BiAlIrO6 (space group P-31c)
functional: r2SCAN meta-GGA
d ln μ/d ln V of the magnetic moment μ: 1.10
bulk modulus (K): 132 GPa